Calculated properties

vdW-DF2 gives the tetragonal Ru4YP2(001) surface (P4_2/mnm) (d_slab = 3.7 Å) a density of states within about 0.2 eV of the Fermi level of 1.079 states/eV per atom.

PBEsol predicts that the (001) surface of CaSn2Bi2 (Cmcm) (4.6 Å film) has a density of states within about 0.2 eV of the Fermi level of 0.444 states/eV per atom.

r²SCAN gives the (11-20) surface of Ru3Ni (P-6m2) (4.0 Å film) a density of states within about 0.2 eV of the Fermi level of 1.461 states/eV per atom.

LDA predicts that a two-dimensional structure of monoclinic Sn3Ti2S6Se4 (C2/m) (1L) has a density of states within about 0.2 eV of the Fermi level of 0.163 states/eV per atom.

SOGGA predicts that rhombohedral Al2HfSc4 (R-3m) has a density of states within about 0.2 eV of the Fermi level of 1.140 states/eV per atom.

HSE06 predicts that the (110) surface of W8Mo (I4/mmm) (6.7 Å film) has a density of states within about 0.2 eV of the Fermi level of 0.672 states/eV per atom.

HSE06 gives MnAu3 (I4/mmm) a density of states within about 0.2 eV of the Fermi level of 0.287 states/eV per atom, a spin polarisation near the Fermi level of -16.98 % and a largest spin moment on one atom of 4.518 μB.

LDA gives the tetragonal Rh5ScMg4(110) surface (P4/mmm) (d_slab = 8.8 Å) a density of states within about 0.2 eV of the Fermi level of 0.731 states/eV per atom.

TASK predicts that the rhombohedral CuCo(11-20) surface (R-3m) (d_slab = 7.4 Å) has a density of states within about 0.2 eV of the Fermi level of 0.591 states/eV per atom, a spin polarisation near the Fermi level of -47.25 % and a largest spin moment on one atom of 2.082 μB.

SG4 gives the monoclinic Sc4Te4Se(110) surface (C2/m) (d_slab = 7.5 Å) a density of states within about 0.2 eV of the Fermi level of 0.657 states/eV per atom.

PBEsol gives the tetragonal Al4Co5Ta(101) surface (P4/mmm) (d_slab = 8.2 Å) a density of states within about 0.2 eV of the Fermi level of 0.726 states/eV per atom, a spin polarisation near the Fermi level of -7.17 % and a largest spin moment on one atom of 1.293 μB.

r²SCAN predicts that the hexagonal In3AgRh2La3(10-10) surface (P-62m) (d_slab = 6.5 Å) (remark: doubtful) has a density of states within about 0.2 eV of the Fermi level of 0.653 states/eV per atom.

BLYP predicts that the tetragonal Ir2FeTi3(101) surface (P4/mmm) (d_slab = 5.6 Å) (remark: doubtful) has a density of states within about 0.2 eV of the Fermi level of 0.679 states/eV per atom.

PBEsol gives the orthorhombic Ga5Co6Hf(010) surface (Cmmm) (d_slab = 6.1 Å) a density of states within about 0.2 eV of the Fermi level of 0.908 states/eV per atom, a spin polarisation near the Fermi level of -11.10 % and a largest spin moment on one atom of 0.255 μB.

mBEEF gives the (11-20) surface of ScAuGa (P63/mmc) (8.8 Å film) a density of states within about 0.2 eV of the Fermi level of 0.544 states/eV per atom.

r²SCAN gives the (110) surface of BaPt2As (I-42d) (5.5 Å film) a density of states within about 0.2 eV of the Fermi level of 0.361 states/eV per atom.